First-principles data

| Crystal | Symmetry | Method | Computed energy band gap [eV] |
|---|---|---|---|
| CaKP | #129 | HSE06 | 2.41 |